First-principles data

Calculations on Ga8P2As3Sb3 [P3m1] with MACE-MPA-0 (machine-learned potential) yield a ΔHf of -0.25 eV/atom.